First-principles data

Within GGA-PBEsol, the (001) surface of Rh3Te4 in C2/m (17.8 Å film) is found to have a surface energy σ of 1.17 J m⁻². Within r²SCAN, the (10-10) surface of WMo2 in P-3m1 (15.3 Å film) is found to have a theoretical E_gap of 0.00 eV. The (11-20) surface of CaCdF4 in R-3m (7.6 Å film) was studied in GGA-PBEsol, where its electron affinity equals 3.00 eV. A freestanding sheet of Ge₄H (with Br for the outermost H) was studied in HSE, where its theoretical E_gap equals 0.70 eV. Within GGA-PBEsol, monoclinic Ag₂BrCl₂Cs in P2₁/m, monoclinic is found to have an ε_∞ (isotropic average) of 3.528 and a static refractive index n(0) averaged over directions of 1.878. Within GGA-PBEsol, FeGeNi4O8 in F-43m (remark: not the ground state) is found to have a magnetization M of 0.86 μ_B/atom. Within r²SCAN, the (001) surface plane of monoclinic ordered Sn₀.₅Ge₀.₅O₂ in P2/c, monoclinic (7.6 Å film) is found to have an electron affinity of 6.46 eV. monoclinic Br₁₂CsPb₄Tl₃ in Pm, monoclinic was studied in AM05, where its formation energy equals -1.12 eV atom⁻¹. Within optB88-vdW, a neutral F monovacancy (V_F) in tetragonal AuF₄K in I4/mcm, tetragonal (24-atom cell) is found to have a theoretical largest energy gap near the Fermi level of 1.847 eV and a theoretical gap between the highest occupied and lowest unoccupied levels of 0.740 eV. Ga substituting for Si in 3R-CaSi2 in R-3m (1 in 32) was studied in LAK (remark: doubtful: it includes the strain energy of another functional's geometry), where its substitution energy equals -0.07 eV. The (110) surface plane of CsCl-type AlNi (6.1 Å film) was studied in GGA-PBEsol, where its surface energy σ equals 1.82 J m⁻². The (010) surface plane of beta-NaFeO2-type GeN₂Zn (9.6 Å film) was studied in LDA (remark: doubtful: it includes the strain energy of another functional's geometry), where its surface energy σ equals 2.13 J m⁻². AgScS2 in R3m was studied in HSE, where its theoretical E_gap equals 2.28 eV. Within SevenNet-l3i5 (machine-learned potential), tetragonal GeHfO₈TiZr in I-4, tetragonal (remark: doubtful: the cell and its end members may not have kept one structure) is found to have a mixing energy relative to HfZrGe₂O₈ and HfZrTi₂O₈ in the I-4 structure of -10.64 meV/atom. A B substitutional on C (B_C) (next to 4 Ti and 2 W) in triclinic C₆Ti₅W in P-1, triclinic (1 in 18) was studied in PET-MAD-S 1.6 (machine-learned potential), where its substitution energy equals 0.42 eV. Within GGA-PBEsol, rhombohedral CdPb₄STe₄ in R3m, rhombohedral is found to have an average electron effective mass of 0.16 m0. Within rSCAN, monoclinic Mg₂O₆SiTi in Cm, monoclinic (remark: doubtful: it includes the strain energy of another functional's geometry) is found to have a formation energy of -3.02 eV atom⁻¹. Within GGA-PBE, orthorhombic ordered Hf₀.₅Zr₀.₅O₂ in Pmmn, orthorhombic is found to have a volume of 11.4 Å³/atom. Within GGA-PBE, AuCuSn2 in P-3m1 is found to have a bulk elastic modulus of 77 GPa. Within rev-vdW-DF2, a freestanding sheet of rhombohedral BiGeSbTe₄ in R3m, rhombohedral (2 layers) (remark: doubtful) is found to have a work function φ of 5.37 eV. monoclinic Ba₄Cl₅F₃ in Pm, monoclinic was studied in GGA-PBEsol, where its Voigt–Reuss–Hill shear modulus equals 11.59 GPa, its E_VRH equals 31.56 GPa, its frequency of the highest optical mode at Γ in the computed cell equals 271.1 cm^-1, its Poisson's ratio ν_H in the Hill approximation equals 0.361, its longitudinal acoustic velocity (polycrystalline average) equals 3.489 km/s and its transverse acoustic velocity v_T in polycrystalline form equals 1.625 km/s. A neutral Na vacancy in NaBH4 in P42/nmc (24-atom cell) was studied in GGA-PBEsol, where its average displacement of first-nearest-neighbor atoms away from the defect site equals 0.050 angstrom and its maximum atomic displacement in the host lattice equals 0.819 angstrom. The (010) surface plane of monoclinic Al₂Se₃ in Cc, monoclinic (10.0 Å film) was studied in r²SCAN, where its surface energy σ equals 0.48 J m⁻². In substituting for Al (site 5 of 6) in Al2AsP in P3m1 (1 in 18) was studied in MACE-MPA-0+D3(BJ) (machine-learned potential), where its substitution energy equals 0.77 eV.